## HfZrO₄ (HZO) (Pc), Al–C complex (Al_Zr–C_O), polar orthorhombic phase, Hf and Zr in alternate (001) planes, charge 0, spin 1/2, on the O site with 1 Hf and 2 Zr at a mean 2.11 Å, about C1 symmetry, nucleus: Zr with 7 O at 2.11 to 2.29 Å, 3.09 Å from the atom with the most spin
PBEsol on HSE06 geometries results
remark: the isotropic part is numerically unsure by about 3 MHz; the isotropic part lacks core polarization
isotropic component of the ⁹¹Zr hyperfine tensor: -14.2 MHz

## adsorbate-free monoclinic ZrO₂(1̄11), band of the umbrella of CH3 bonded to Si (3 modes per cell) at the reacting site after the step SiMe3(NMe2) → SiMe3* + NMe2*, computational cell 1.3 nm² in area
rev-vdW-DF2 results
remark: not checked against measurements; the product may have lower forms
IR intensity per cell from the dynamic dipole normal to the surface: 12 km/mol

## OH-terminated α-cristobalite SiO₂(101), 4.9 single SiOH/nm², reaction O-Mn(EtCp)* + H2O + H2O → O-Mn(OH)* + EtCpH + H2O (co-reactant's ligand exchange; following O-H* + Mn(EtCp)2 → O-Mn(EtCp)* + EtCpH; the grafted Mn is bonded to one O and one OH of the surface), slab model with a 1.63 nm² lateral cell
transition-state theory on ωB97M-V//r²SCAN+rVV10 results
remark: r2SCAN+rVV10 missed its lab check on barriers; the products lie above the transition state
log10(k/s⁻¹) from the adsorbed state at 100 °C: -4.1
log10(k/s⁻¹) from the adsorbed state at 200 °C: -0.7
log10(k/s⁻¹) from the adsorbed state at 300 °C: 1.5
log10(k/s⁻¹) from the adsorbed state at 400 °C: 3.1

## H interstitial in amorphous In-Si-O (In:Si = 5:1), sample #6 (155 atoms), Fermi level at the CBM, relative to ½H₂
DFT-r2SCAN results
remark: a learned potential made the glass; the activation energy is too high, to judge by measurements on In-Ga-Zn oxides
formation plus migration energy for long-range diffusion, from the lowest-energy site, charge state +1: 0.02 eV

## amorphous In-Ga oxide (In:Ga = 2:1), O atom (of a hydroxyl; neighbours Ga at 1.87 Å (which has 5 O), In at 2.16 Å (6 O); H at 0.994 Å; 0.99 Å from the defect) at interstitial H (charge -1; as a hydroxyl; nearest metals Ga at 2.4 Å, In at 2.6 Å, Ga at 2.8 Å, In at 3.0 Å and In at 3.1 Å)
LAK on r²SCAN geometries results
remark: such values missed their lab check; a learned potential made the glass; metals trap two of the electrons, and in HSE06 such forms are almost never as stable as charge +1
C_Q (e²qQ/h) of ¹⁷O: -5.19 MHz
quadrupolar asymmetry parameter ηQ: 0.73

## Ti₅Si₃ (pentatitanium trisilicide) (P6₃/mcm), one Ar atom captured by the Si monovacancy, Ar coordination: 8 Ti, includes vacancy creation, reference states: gaseous Ar, pure element for removed Si
DFT-r2SCAN results
remark: not checked against measurements
energy of solution ΔE_sol (ZPE not included): 8.15 eV
dissolution energy including zero-point vibrational energy: 8.18 eV

## Ir(CH₂CHCH₂)₃* dissociation to Ir(CH₂CHCH₂)₂(CH₂CCH₂)* + H* on O/Ir(111) with 5.0 O atoms/nm², slab area 1.61 × 10⁻¹⁴ cm² per cell
r²SCAN+rVV10//rev-vdW-DF2 results
remark: the same calculation in rev-vdW-DF2 missed its lab check on clean surfaces' barriers
barrier height from the adsorbed reactant to the transition state: 0.43 eV
change in transition-state energy from the clean surface, with both energies relative to the gas: 0.03 eV

## Si–N bond cleavage in SiF₃-N(CH₃)SiH₃ (a cluster model of SiCN) by HF in aqueous solution, associative attack at 1 molar etchant, with 3 more water molecules included explicitly
LC-ωPBE-D3(BJ)/SMD//B3LYP-D4 results
remark: this method missed its lab check
ΔG of the reactant complex vs. separated reactants (25 °C): 31.6 kJ mol⁻¹
Gibbs energy of activation for TS1 measured from the separated reactants (Si-F formation and H transfer, 25 °C): 35.8 kJ mol⁻¹
Gibbs free energy at 25 °C of adduct intermediate Int1 referenced to the infinitely separated reactants: 8.5 kJ mol⁻¹
G_rel of intermediate 2 (adduct, 25 °C, reference: reactants at infinite separation): -25.2 kJ mol⁻¹
Gibbs energy ΔG of transition state 3 (silicon–oxygen bond formation) at 25 °C with respect to the reactants at infinite separation: -10.8 kJ mol⁻¹
Gibbs energy ΔG at 25 °C of the third intermediate (an adduct) referenced to infinitely separated reactants: -53.1 kJ mol⁻¹